Calculated properties

With rev-vdW-DF2, we obtain for an ordered monolayer of the aminosilane C22H49NSi (O-H* + R-SiMe2(NMe2) → O-SiMe2R* + HNMe2, R = octadecyl) on hydroxylated rutile SnO2(110), with 4.7 terminal OH and 4.7 bridging OH per nm² (3.11 molecules per nm², 2 per cell) (remark: sensitive to the slab's thickness) a number of gauche bonds in the tails of 1 per cell, a mean number of bonds to the surface of 1 per molecule and a mean bond length from the molecule's Si to the surface's O of 1.72 Å.

With rev-vdW-DF2, we obtain for an ordered monolayer of the carboxylic acid C12H25NO2 (R-COOH → RCOO* + ½ H2, R = 11-aminoundecyl) on pristine Au(111) (3.92 molecules per nm², 2 per cell) (remark: without the herringbone reconstruction) a number of gauche bonds in the tails of 0 per cell, a mean number of bonds to the surface of 2 per molecule and a mean bond length from the molecule's O to the surface's Au of 2.25 Å.

With rev-vdW-DF2, we obtain for an ordered monolayer of the carboxylic acid C12H22O2 (R-COOH → RCOO* + H*, R = undec-10-enyl, H* on a surface anion) on clean AlN(10-10) surface (4.32 molecules per nm², 2 per cell) a number of gauche bonds in the tails of 0 per cell, a mean number of bonds to the surface of 1.5 per molecule and a mean bond length from the molecule's O to the surface's Al of 1.84 Å.

With rev-vdW-DF2, we obtain for an ordered monolayer of the phosphonic acid C11H26NO3P (R-PO(OH)2 → RPO3H* + ½ H2, R = 11-aminoundecyl) on pristine Al(111) (4.15 molecules per nm², 2 per cell) a number of gauche bonds in the tails of 0 per cell, a mean number of bonds to the surface of 2 per molecule and a mean bond length from the molecule's O to the surface's Al of 1.95 Å.

Calculations on an ordered monolayer of the phosphonic acid C12H24F3O3P (R-PO(OH)2 → RPO3H* + H*, R = 12,12,12-trifluorododecyl, H* on a surface anion) on bare rutile TiO2(110) (3.49 molecules per nm², 2 per cell) with rev-vdW-DF2 (remark: sensitive to the slab's thickness; protons moved, so the layer isn't quite the equation's product) yield a number of gauche bonds in the tails of 0 per cell, a mean number of bonds to the surface of 1.5 per molecule and a mean bond length from the molecule's O to the surface's Ti of 2.09 Å.

Calculations on an ordered monolayer of the alcohol C8H18O (R-OH → RO* + H*, R = octyl, H* on a surface anion) on clean GaN(10-10) surface (2.43 molecules per nm², 2 per cell) with rev-vdW-DF2 yield a number of gauche bonds in the tails of 0 per cell, a mean number of bonds to the surface of 1 per molecule and a mean bond length from the molecule's O to the surface's Ga of 1.83 Å.

Calculations on an ordered monolayer of the phosphonic acid C10H6F17O3P (R-PO(OH)2 → RPO3* + H2, R = 1H,1H,2H,2H-perfluorodecyl) on pristine Ag(111) (3.47 molecules per nm², 1 per cell) with rev-vdW-DF2 yield a number of gauche bonds in the tails of 0 per cell, a mean number of bonds to the surface of 6 per molecule and a mean bond length from the molecule's O to the surface's Ag of 2.36 Å.

Calculations on an ordered monolayer of the carboxylic acid C9H18O2 (R-COOH → RCOO* + H*, R = octyl, H* on a surface anion) on bare wurtzite ZnO(10-10) (3.98 molecules per nm², 2 per cell) with rev-vdW-DF2 yield a number of gauche bonds in the tails of 0 per cell, a mean number of bonds to the surface of 1.5 per molecule and a mean bond length from the molecule's O to the surface's Zn of 1.98 Å.